Relaxed structures from a DFT study of an O vacancy near the interface of SiO2 on Si(111)

They can include metastable forms and reference structures, such as a clean host or a free molecule. Learned potentials proposed many of the starting structures, and made any amorphous part.

A periodic cell (H6O84Si182, charge +2), relaxed in r2SCAN:
272
Lattice="11.5491 0 0 0 13.3358 0 -0.2515 0.7446 30.4363" pbc="T T T"
Si 9.534 3.666 0.499
Si 7.599 0.246 0.627
Si 11.442 0.342 0.649
Si 3.767 0.435 0.744
Si 1.936 3.493 0.74
Si 0.023 6.94 0.705
Si 3.748 6.951 0.688
Si 1.848 10.308 0.686
Si 9.597 10.306 0.652
Si 5.604 10.388 0.684
Si 5.668 3.635 0.79
Si 7.604 6.884 0.783
Si 7.599 9.204 1.316
Si 7.652 2.507 1.371
Si 11.446 2.555 1.436
Si 9.607 5.843 1.446
Si 9.551 12.524 1.447
Si 1.848 12.558 1.406
Si 1.896 5.761 1.48
Si 3.756 9.181 1.483
Si 11.5 9.174 1.482
Si 5.671 12.578 1.507
Si 5.662 5.852 1.556
Si 3.823 2.542 1.738
Si 7.615 9.18 3.719
Si 7.642 2.498 3.761
Si 11.458 2.52 3.806
Si 1.865 5.801 3.837
Si 9.576 5.826 3.803
Si 3.768 9.169 3.831
Si 11.474 9.164 3.826
Si 1.841 12.522 3.782
Si 9.544 12.51 3.802
Si 5.68 5.846 3.886
Si 5.682 12.527 3.851
Si 3.784 2.51 4.024
Si 1.821 1.385 4.647
Si 9.551 1.394 4.606
Si 7.642 4.721 4.586
Si 11.484 4.723 4.637
Si 1.853 8.041 4.608
Si 5.714 8.084 4.613
Si 9.533 8.064 4.58
Si 3.757 11.402 4.617
Si 7.623 11.386 4.584
Si 11.477 11.399 4.595
Si 5.746 1.395 4.668
Si 3.78 4.746 4.716
Si 7.636 4.715 6.945
Si 7.626 11.369 6.948
Si 1.826 1.368 7.003
Si 5.723 1.373 7.01
Si 9.546 1.378 6.967
Si 3.776 4.723 7.041
Si 11.479 4.714 6.984
Si 1.851 8.038 6.958
Si 9.54 8.048 6.952
Si 5.709 8.062 6.97
Si 3.762 11.383 6.978
Si 11.468 11.382 6.953
Si 7.642 0.246 7.772
Si 3.776 0.27 7.782
Si 11.455 0.254 7.788
Si 1.847 3.597 7.787
Si 5.727 3.606 7.765
Si 9.552 3.604 7.755
Si 7.626 6.936 7.765
Si 11.476 6.944 7.757
Si 3.784 6.954 7.774
Si 1.836 10.259 7.753
Si 5.702 10.281 7.766
Si 9.554 10.268 7.76
Si 3.77 0.255 10.148
Si 1.847 3.586 10.134
Si 5.729 3.59 10.106
Si 9.549 3.596 10.103
Si -0.064 6.93 10.116
Si 3.78 6.928 10.118
Si 7.621 6.924 10.13
Si 1.824 10.236 10.107
Si 5.701 10.261 10.124
Si 9.552 10.258 10.128
Si 7.629 13.567 10.123
Si 11.448 13.573 10.145
Si -0.089 2.474 10.898
Si 3.803 2.506 10.896
Si 7.649 2.457 10.894
Si 1.866 5.812 10.919
Si 5.694 5.801 10.918
Si 9.567 5.825 10.894
Si 3.767 9.152 10.888
Si 7.635 9.153 10.92
Si 1.836 12.45 10.903
Si 5.705 12.476 10.938
Si -0.088 9.135 10.959
Si 9.531 12.467 10.975
Si 7.66 2.437 13.239
Si -0.089 2.463 13.239
Si 3.815 2.519 13.241
Si 9.582 5.819 13.241
Si 3.755 9.134 13.226
Si 1.876 5.796 13.279
Si 5.683 5.775 13.274
Si -0.107 9.11 13.338
Si 7.637 9.138 13.279
Si 1.82 12.417 13.25
Si 5.697 12.462 13.3
Si 9.499 12.46 13.349
Si 1.888 1.349 13.857
Si 7.669 4.677 13.939
Si 5.721 1.376 14.039
Si -0.051 4.683 14.035
Si 5.694 8.024 13.962
Si 9.571 1.362 14.141
Si 1.868 8.015 14.077
Si 3.767 11.336 14.051
Si 11.425 11.343 14.116
Si 3.772 4.705 14.199
Si 9.51 7.996 14.17
Si 7.584 11.324 14.188
Si 1.92 1.307 16.136
Si 7.689 4.621 16.245
Si 5.677 8.003 16.275
Si 5.712 1.361 16.38
Si -0.025 4.683 16.378
Si 1.868 8.002 16.43
Si 3.728 11.307 16.398
Si 9.587 1.367 16.533
Si 11.346 11.313 16.48
Si 3.766 4.692 16.64
Si 9.465 7.914 16.575
Si 7.522 11.279 16.595
Si 1.767 10.242 17.147
Si 0.067 13.581 17.086
Si 3.794 13.551 17.06
Si 1.811 3.416 17.17
Si 5.809 3.592 17.156
Si 7.437 6.749 17.18
Si -0.04 6.892 17.207
Si 7.607 13.573 17.198
Si 9.618 3.649 17.253
Si 3.85 7.012 17.335
Si 5.548 10.106 17.318
Si 9.446 10.134 17.384
H 3.747 13.596 18.539
O 1.516 2.968 18.74
O 6.878 6.412 18.713
O 0.555 13.754 18.652
O 6.178 3.799 18.753
O 1.699 10.278 18.775
O 7.412 13.682 18.82
O 9.732 3.894 18.881
O 4.134 7.391 18.931
O 5.265 9.783 18.926
O 9.402 9.972 19.026
Si 0.167 6.797 19.544
Si 1.185 1.605 19.565
Si 6.547 5.106 19.654
H 1.195 5.804 19.927
Si 4.568 8.652 19.905
O 10.235 6.266 20.049
O 0.609 8.268 20.122
Si 9.516 4.806 20.223
Si 1.648 9.525 20.203
Si 8.017 13.224 20.236
O 2.521 1.059 20.28
O 9.562 13.668 20.321
O 7.869 11.618 20.386
O 7.921 4.872 20.465
Si 8.847 10.327 20.515
O 5.258 5.271 20.629
O 3.173 9.13 20.573
O 0.086 1.89 20.701
O 5.581 8.361 21.148
O 8.054 9.098 21.206
O 1.149 10.61 21.277
O 7.263 0.671 21.398
Si 10.624 0.851 21.424
O 4.758 1.321 21.539
O 10.149 4.144 21.526
O 10.085 10.682 21.462
Si 3.165 1.435 21.707
O -0.118 12.889 21.937
Si -0.095 11.278 22.047
O 2.706 2.938 22.121
Si 5.143 5.399 22.244
Si 6.783 8.81 22.198
Si 6.013 0.773 22.383
O 9.957 1.742 22.609
O 6.599 5.975 22.612
O 1.386 6.887 22.584
O 3.917 6.356 22.73
Si 10.407 3.295 22.864
O 2.656 13.755 22.868
O 5.095 3.977 23.013
H 0.631 7.334 22.972
O 6.418 10.179 22.975
O 5.67 12.661 22.978
O 0.399 3.313 23.243
Si 1.964 3.365 23.509
O 6.403 1.775 23.576
Si 2.531 6.339 23.596
O 0.006 10.871 23.59
Si 7.021 6.967 23.808
Si 6.08 11.431 23.919
O 2.357 4.809 24.045
O 9.679 3.989 24.112
Si 5.927 3.194 24.157
Si 2.281 0.715 24.424
O 8.386 6.327 24.487
O 2.364 2.305 24.66
O 7.199 3.999 24.711
O 0.764 13.601 24.689
O 5.824 6.773 24.938
O 4.831 11.081 24.868
O 7.335 11.816 24.878
H 9.863 13.106 24.885
Si 8.586 4.769 24.98
O 2.393 7.152 25.005
Si 0.724 10.611 24.998
O 2.302 10.921 24.983
O 0.597 9.039 25.293
O 4.948 2.946 25.412
O 3.341 13.287 25.374
Si 3.55 11.702 25.619
Si 11.111 13.084 25.642
Si 1.494 7.955 26.082
O 0.008 11.574 26.085
Si 5.776 6.406 26.524
Si 7.529 12.045 26.469
O 9.007 4.7 26.554
O 7.464 13.615 26.836
O 10.963 0.691 26.938
Si 5.105 3.402 26.945
O 8.941 11.382 26.92
O 5.848 4.846 26.95
O 0.367 7.155 26.958
O 7.07 7.184 27.066
O 4.407 6.911 27.186
O 2.481 8.642 27.174
O 3.751 11.494 27.216
O 6.372 11.291 27.281
O 5.95 2.288 27.75
O 10.937 3.249 27.719
O 3.669 3.489 27.663
O 8.528 2.438 27.814
Si 9.411 3.777 27.824
O 10.646 9.419 27.766
Si 7.295 1.434 27.949
O 1.584 1.883 27.856
Si -0.018 1.762 27.984
Si 10.921 7.83 28.048
Si 3.774 8.132 28.003
Si 5.018 10.897 28.026
O 9.478 7.1 28.071
O 4.883 9.293 28.118
Si 9.342 10.337 28.084
Si 7.984 7.696 28.256
O 8.103 9.308 28.301
Si 2.69 2.724 28.675
O 9.228 4.494 29.284
O 7.286 0.784 29.433
O 11.121 1.207 29.453
O 3.376 7.649 29.489
O 0.02 7.667 29.518
O 9.539 11.168 29.457
O 5.083 11.461 29.532
O 3.497 1.638 29.593
O 1.948 3.86 29.588
O 7.264 7.241 29.622
H 1.597 11.002 29.631
H 5.252 4.399 29.748

A periodic cell (H6O84Si182), relaxed in r2SCAN:
272
Lattice="11.5491 0 0 0 13.3358 0 -0.2515 0.7446 30.4363" pbc="T T T"
Si 7.579 0.198 0.596
Si 9.547 3.61 0.585
Si 11.462 0.255 0.705
Si 1.971 3.442 0.726
Si 3.778 6.915 0.75
Si 1.861 10.267 0.724
Si 5.615 10.32 0.691
Si 9.607 10.261 0.692
Si 3.794 0.385 0.774
Si 5.677 3.6 0.823
Si 0.059 6.888 0.775
Si 7.627 6.843 0.895
Si 7.641 2.449 1.387
Si 11.472 2.493 1.426
Si 7.602 9.164 1.353
Si 1.869 12.509 1.447
Si 9.525 12.483 1.448
Si 1.921 5.7 1.507
Si 9.627 5.796 1.504
Si 3.759 9.14 1.516
Si 11.504 9.131 1.507
Si 5.674 12.51 1.504
Si 5.668 5.807 1.615
Si 3.826 2.494 1.751
Si 7.636 2.466 3.777
Si 11.472 2.489 3.807
Si 7.615 9.16 3.755
Si 1.852 12.495 3.815
Si 9.532 12.489 3.809
Si 1.877 5.766 3.866
Si 5.682 5.817 3.938
Si 9.589 5.799 3.854
Si 3.771 9.146 3.863
Si 11.477 9.141 3.851
Si 5.685 12.496 3.856
Si 3.786 2.486 4.04
Si 9.547 1.373 4.601
Si 7.64 4.69 4.603
Si 1.848 8.011 4.618
Si 9.53 8.041 4.598
Si 5.708 8.061 4.638
Si 3.758 11.377 4.633
Si 7.614 11.367 4.599
Si 11.465 11.381 4.593
Si 1.82 1.362 4.657
Si 5.735 1.364 4.67
Si 3.776 4.712 4.744
Si 11.489 4.686 4.654
Si 1.82 1.366 7.012
Si 5.713 1.366 7.011
Si 9.537 1.379 6.964
Si 7.63 4.707 6.961
Si 11.475 4.701 7.003
Si 1.842 8.029 6.971
Si 9.532 8.045 6.967
Si 5.701 8.061 6.994
Si 3.758 11.381 6.991
Si 7.617 11.372 6.961
Si 11.456 11.383 6.951
Si 3.769 4.713 7.066
Si 1.819 10.257 7.738
Si 3.763 0.268 7.78
Si 7.627 0.251 7.769
Si 11.437 0.256 7.775
Si 1.835 3.589 7.802
Si 5.715 3.596 7.768
Si 9.537 3.599 7.764
Si 3.77 6.946 7.782
Si 7.613 6.929 7.769
Si 11.46 6.933 7.76
Si 5.69 10.283 7.776
Si 9.538 10.269 7.753
Si 3.754 0.275 10.144
Si 7.608 0.262 10.119
Si 11.424 0.263 10.129
Si 1.833 3.599 10.147
Si 5.715 3.601 10.109
Si 9.529 3.613 10.115
Si 3.763 6.94 10.126
Si 7.606 6.939 10.134
Si 11.462 6.94 10.12
Si 1.807 10.257 10.09
Si 5.686 10.29 10.133
Si 9.534 10.282 10.115
Si 3.785 2.518 10.896
Si 7.623 2.478 10.906
Si 11.434 2.493 10.894
Si 1.838 5.825 10.915
Si 5.675 5.81 10.909
Si 9.537 5.839 10.906
Si 3.742 9.171 10.864
Si 7.616 9.175 10.9
Si 11.435 9.155 10.925
Si 1.804 12.476 10.863
Si 5.683 12.51 10.94
Si 9.502 12.493 10.947
Si 3.798 2.548 13.243
Si 11.432 2.499 13.236
Si 3.73 9.174 13.198
Si 1.779 12.469 13.201
Si 7.63 2.481 13.259
Si 1.84 5.829 13.276
Si 5.664 5.801 13.266
Si 9.546 5.851 13.261
Si 7.616 9.184 13.255
Si 11.414 9.156 13.295
Si 5.668 12.527 13.309
Si 9.465 12.51 13.315
Si 1.856 1.389 13.833
Si 5.67 8.057 13.903
Si -0.091 4.714 14.037
Si 7.629 4.709 13.981
Si 1.825 8.06 14.022
Si 3.713 11.388 13.977
Si 11.38 11.39 14.047
Si 5.692 1.436 14.091
Si 9.536 1.401 14.129
Si 9.486 8.049 14.135
Si 3.736 4.736 14.167
Si 7.553 11.372 14.151
Si 1.891 1.365 16.114
Si 5.665 8.053 16.206
Si 7.66 4.695 16.308
Si 3.657 11.39 16.305
Si -0.067 4.722 16.388
Si 1.824 8.074 16.367
Si 11.299 11.39 16.402
Si 9.559 1.42 16.525
Si 5.692 1.474 16.463
Si 9.458 8.012 16.537
Si 3.721 4.744 16.602
Si 7.49 11.351 16.555
Si 0.027 13.636 17.041
Si 3.758 13.609 17.03
Si 7.45 6.863 17.146
Si 5.474 10.194 17.142
Si 1.689 10.313 17.067
Si 1.773 3.461 17.154
Si -0.077 6.946 17.157
Si 3.794 7.06 17.195
Si 7.577 13.632 17.203
Si 5.751 3.739 17.259
Si 9.577 3.683 17.28
Si 9.414 10.226 17.349
H 3.671 13.573 18.506
O 0.518 13.776 18.617
O 1.513 2.983 18.733
O 6.993 6.626 18.733
O 5.079 9.925 18.736
O 1.5 10.366 18.695
O 4.074 7.441 18.795
O 7.453 13.71 18.842
O 9.699 3.871 18.928
O 6.006 4.112 18.869
O 9.408 10.111 19.009
Si 1.176 1.607 19.527
Si 0.164 6.829 19.477
Si 6.593 5.379 19.713
Si 4.41 8.775 19.677
H 1.268 5.907 19.837
O 10.299 6.231 20.065
O 0.494 8.314 20.087
Si 1.508 9.586 20.103
O 2.495 1.032 20.246
Si 9.533 4.807 20.257
Si 8.05 13.271 20.261
O 3.035 9.186 20.398
O 9.604 13.671 20.359
O 7.949 5 20.504
Si 8.821 10.366 20.5
O 7.85 11.671 20.459
O 0.114 1.875 20.703
O 5.506 5.807 20.831
O 5.429 8.586 20.9
O 7.99 9.09 21.072
O 1.074 10.634 21.235
O 7.351 0.783 21.421
O 4.77 0.959 21.372
Si 10.675 0.84 21.457
O 10.018 10.647 21.53
Si 3.229 1.303 21.646
O 10.097 4.135 21.593
Si 6.64 8.798 21.919
O -0.136 12.853 21.999
O 3.042 2.848 22.124
Si -0.141 11.243 22.081
Si 6.042 0.762 22.337
Si 5.501 6.073 22.432
O 1.539 6.873 22.581
O 10.118 1.746 22.684
O 6.654 7.296 22.687
O 2.644 13.701 22.839
Si 10.591 3.301 22.875
O 4.097 6.69 22.944
H 0.689 7.152 22.929
O 6.413 10.021 22.95
O 0.634 3.423 22.988
O 5.938 12.653 23.031
O 5.862 4.644 23.09
O 6.116 1.988 23.364
Si 2.173 3.355 23.409
Si 2.664 6.368 23.635
O 0.036 10.791 23.606
O 2.668 4.784 23.897
Si 6.191 11.322 23.893
Si 6.112 3.413 24.112
O 10.02 3.9 24.25
Si 2.302 0.69 24.399
O 2.394 2.287 24.607
O 8.527 6.051 24.554
Si 7.485 7.35 24.707
O 0.791 13.591 24.705
O 4.887 11.07 24.799
O 7.527 3.593 24.856
O 2.362 10.87 24.945
O 7.444 11.612 24.881
H 9.913 13.013 24.9
Si 0.784 10.55 25.006
Si 8.808 4.556 25.084
O 6.032 6.482 25.122
O 2.363 7.017 25.091
O 4.97 3.301 25.256
O 0.657 8.989 25.347
O 3.373 13.252 25.335
Si 3.61 11.664 25.575
Si 11.159 13.026 25.66
Si 1.507 7.878 26.148
O 0.098 11.529 26.096
Si 7.628 11.899 26.464
O 9.175 4.591 26.663
Si 5.842 6.202 26.702
O 7.637 13.474 26.82
Si 5.133 3.307 26.868
O 9.027 11.233 26.925
O 0.377 7.087 27.015
O 10.983 13.956 26.957
O 5.958 4.668 27.197
O 7.134 7.012 27.226
O 2.535 8.532 27.215
O 3.827 11.431 27.164
O 4.453 6.75 27.293
O 6.435 11.221 27.29
O 5.931 2.021 27.419
O 3.696 3.323 27.587
Si 7.3 1.309 27.883
O 1.616 1.768 27.903
O 8.483 2.381 27.881
O 10.958 3.106 27.908
O 10.703 9.338 27.857
Si 9.443 3.664 27.953
Si 3.836 8.033 28.037
O 4.948 9.198 28.033
Si 5.069 10.806 28.003
Si 0.021 1.619 28.066
Si 10.968 7.752 28.142
Si 9.386 10.243 28.143
O 9.529 7.022 28.203
Si 8.036 7.61 28.387
O 8.142 9.22 28.361
Si 2.738 2.634 28.68
O 7.171 0.738 29.396
O 9.221 4.428 29.367
O 11.176 0.987 29.497
O 3.447 7.638 29.543
O 9.541 11.119 29.487
O 5.088 11.333 29.52
O 3.56 1.577 29.611
O 2.024 3.808 29.568
O 0.102 7.586 29.587
O 7.281 7.189 29.733
H 1.612 10.969 29.668
H 5.252 4.379 29.78

A periodic cell (H6O84Si182), relaxed in r2SCAN:
272
Lattice="11.5491 0 0 0 13.3358 0 -0.2515 0.7446 30.4363" pbc="T T T"
Si 9.541 3.665 0.515
Si 7.606 0.248 0.643
Si 11.45 0.343 0.667
Si 0.025 6.943 0.719
Si 3.755 6.953 0.705
Si 1.854 10.31 0.702
Si 9.602 10.307 0.669
Si 5.614 10.385 0.701
Si 3.777 0.436 0.762
Si 1.943 3.5 0.757
Si 5.67 3.633 0.807
Si 7.608 6.885 0.798
Si 7.598 9.201 1.321
Si 7.649 2.506 1.377
Si 11.445 2.554 1.439
Si 9.601 5.842 1.45
Si 1.849 12.558 1.412
Si 1.89 5.764 1.482
Si 3.756 9.18 1.49
Si 11.497 9.174 1.486
Si 9.549 12.523 1.452
Si 5.67 12.573 1.509
Si 5.659 5.85 1.561
Si 3.814 2.538 1.748
Si 7.62 9.181 3.73
Si 7.647 2.499 3.772
Si 11.465 2.522 3.815
Si 1.871 5.803 3.845
Si 9.582 5.827 3.813
Si 3.774 9.171 3.841
Si 11.48 9.166 3.835
Si 1.848 12.524 3.792
Si 9.551 12.511 3.812
Si 5.686 5.846 3.895
Si 5.69 12.528 3.858
Si 3.792 2.511 4.037
Si 1.822 1.386 4.649
Si 9.551 1.393 4.608
Si 7.641 4.721 4.588
Si 11.484 4.723 4.639
Si 1.852 8.04 4.609
Si 5.713 8.082 4.615
Si 9.534 8.063 4.58
Si 3.758 11.402 4.619
Si 7.623 11.386 4.585
Si 11.477 11.399 4.597
Si 5.745 1.393 4.672
Si 3.778 4.744 4.718
Si 1.832 1.37 7.008
Si 5.729 1.374 7.017
Si 9.552 1.38 6.972
Si 3.782 4.725 7.046
Si 7.641 4.717 6.951
Si 11.484 4.716 6.99
Si 1.856 8.04 6.964
Si 5.714 8.064 6.975
Si 9.546 8.05 6.956
Si 3.768 11.386 6.983
Si 7.633 11.372 6.954
Si 11.474 11.384 6.959
Si 7.643 0.246 7.773
Si 3.776 0.271 7.782
Si 11.456 0.254 7.787
Si 1.847 3.598 7.786
Si 5.726 3.606 7.764
Si 9.552 3.604 7.754
Si 7.626 6.936 7.763
Si 11.476 6.943 7.756
Si 3.784 6.954 7.775
Si 1.837 10.26 7.751
Si 5.703 10.281 7.765
Si 9.554 10.268 7.76
Si 1.853 3.589 10.136
Si 5.734 3.592 10.11
Si 9.555 3.599 10.106
Si -0.058 6.933 10.119
Si 3.785 6.931 10.122
Si 7.628 6.927 10.132
Si 1.831 10.24 10.108
Si 5.707 10.265 10.126
Si 9.559 10.261 10.131
Si 7.636 13.57 10.126
Si 11.454 13.576 10.148
Si 3.776 0.258 10.152
Si -0.088 2.476 10.895
Si 3.803 2.506 10.894
Si 7.649 2.458 10.89
Si 1.865 5.812 10.916
Si 5.695 5.802 10.913
Si 9.567 5.826 10.892
Si 3.767 9.153 10.885
Si 7.635 9.154 10.916
Si 1.837 12.451 10.899
Si 5.705 12.476 10.935
Si -0.087 9.136 10.954
Si 9.531 12.468 10.97
Si 7.666 2.442 13.239
Si -0.082 2.466 13.24
Si 3.821 2.52 13.243
Si 9.587 5.822 13.243
Si 3.761 9.139 13.227
Si 1.827 12.421 13.25
Si 1.881 5.8 13.28
Si 5.69 5.779 13.273
Si -0.099 9.115 13.338
Si 7.642 9.142 13.28
Si 5.703 12.465 13.301
Si 9.508 12.464 13.349
Si 1.887 1.351 13.851
Si 7.667 4.678 13.932
Si 5.721 1.377 14.031
Si -0.052 4.684 14.03
Si 5.693 8.026 13.955
Si 3.767 11.338 14.047
Si 9.57 1.364 14.132
Si 1.867 8.017 14.068
Si 11.426 11.345 14.106
Si 3.772 4.706 14.188
Si 9.511 7.999 14.16
Si 7.585 11.327 14.178
Si 1.926 1.313 16.133
Si 7.696 4.628 16.243
Si 5.686 8.009 16.271
Si 5.724 1.365 16.376
Si -0.019 4.683 16.378
Si 1.881 8.008 16.426
Si 3.735 11.31 16.399
Si 9.597 1.369 16.53
Si 11.359 11.32 16.477
Si 3.776 4.696 16.635
Si 9.471 7.924 16.57
Si 7.53 11.283 16.591
Si 3.796 13.555 17.045
Si 5.808 3.594 17.144
Si 1.766 10.242 17.135
Si 0.065 13.586 17.076
Si 1.815 3.42 17.158
Si 9.614 3.646 17.238
Si 7.439 6.753 17.165
Si -0.04 6.895 17.19
Si 7.609 13.573 17.186
Si 3.851 7.01 17.321
Si 5.549 10.109 17.305
Si 9.447 10.141 17.37
H 3.748 13.605 18.525
O 1.53 2.97 18.739
O 6.175 3.802 18.749
O 6.882 6.421 18.709
O 0.553 13.758 18.652
O 1.697 10.275 18.773
O 7.424 13.684 18.819
O 9.731 3.888 18.876
O 4.137 7.39 18.926
O 5.274 9.784 18.924
O 9.402 9.986 19.024
Si 0.17 6.792 19.52
Si 1.193 1.608 19.553
Si 6.55 5.111 19.638
H 1.198 5.8 19.909
Si 4.573 8.651 19.89
O 10.244 6.259 20.05
O 0.618 8.256 20.125
Si 9.515 4.803 20.208
Si 1.655 9.516 20.192
Si 8.025 13.234 20.233
O 2.524 1.058 20.282
O 9.57 13.677 20.332
O 7.878 11.63 20.409
O 7.92 4.877 20.459
Si 8.852 10.334 20.509
O 5.267 5.277 20.628
O 3.18 9.128 20.57
O 0.105 1.892 20.706
O 5.583 8.363 21.146
O 8.057 9.107 21.209
O 1.157 10.595 21.279
O 7.271 0.687 21.395
Si 10.644 0.851 21.423
O 4.76 1.32 21.545
O 10.135 4.135 21.52
O 10.092 10.677 21.464
Si 3.166 1.432 21.706
O -0.103 12.883 21.931
Si -0.086 11.271 22.04
O 2.713 2.935 22.13
Si 5.154 5.4 22.239
Si 6.784 8.812 22.191
Si 6.021 0.777 22.382
O 9.991 1.738 22.623
O 6.609 5.974 22.616
O 1.395 6.852 22.585
O 3.93 6.356 22.738
Si 10.414 3.302 22.86
O 2.66 13.753 22.871
O 5.106 3.977 23.009
H 0.634 7.3 22.96
O 6.417 10.175 22.982
O 5.687 12.662 22.976
O 0.407 3.361 23.237
Si 1.971 3.369 23.514
O 6.404 1.776 23.582
Si 2.545 6.331 23.604
O 0.015 10.871 23.588
Si 7.027 6.968 23.811
Si 6.088 11.432 23.92
O 9.678 3.984 24.111
O 2.392 4.802 24.064
Si 5.929 3.196 24.161
Si 2.277 0.711 24.425
O 8.392 6.324 24.491
O 2.348 2.3 24.664
O 7.202 3.997 24.717
O 0.762 13.591 24.685
O 5.831 6.774 24.942
O 4.833 11.091 24.865
O 7.341 11.815 24.883
H 9.863 13.109 24.899
Si 8.591 4.766 24.986
O 2.393 7.152 25.006
Si 0.729 10.611 24.998
O 2.308 10.923 24.987
O 0.603 9.04 25.291
O 4.943 2.952 25.41
O 3.338 13.289 25.378
Si 3.554 11.704 25.626
Si 11.114 13.083 25.652
Si 1.494 7.955 26.088
O 0.011 11.57 26.086
Si 5.778 6.405 26.53
Si 7.533 12.044 26.476
O 9.017 4.698 26.556
O 7.467 13.614 26.841
O 10.979 0.691 26.944
Si 5.102 3.4 26.95
O 5.848 4.843 26.949
O 8.945 11.382 26.925
O 0.364 7.157 26.959
O 7.072 7.179 27.071
O 4.405 6.909 27.185
O 2.485 8.638 27.177
O 3.757 11.496 27.219
O 6.371 11.29 27.278
O 5.952 2.283 27.74
O 10.939 3.244 27.72
O 3.668 3.485 27.666
O 8.527 2.439 27.8
Si 9.414 3.776 27.835
O 10.646 9.419 27.766
O 1.591 1.887 27.866
Si 7.299 1.433 27.959
Si -0.01 1.761 28.002
Si 3.777 8.129 28.012
Si 5.023 10.894 28.035
O 9.478 7.101 28.069
Si 10.921 7.831 28.059
O 4.888 9.29 28.099
Si 9.343 10.337 28.094
Si 7.984 7.695 28.266
O 8.102 9.307 28.29
Si 2.696 2.725 28.696
O 9.228 4.489 29.288
O 7.293 0.79 29.439
O 11.123 1.204 29.462
O 0.02 7.666 29.522
O 3.386 7.654 29.496
O 9.536 11.165 29.463
O 5.09 11.45 29.538
O 3.506 1.637 29.6
O 1.953 3.866 29.596
O 7.264 7.247 29.627
H 1.605 11.002 29.645
H 5.253 4.399 29.762
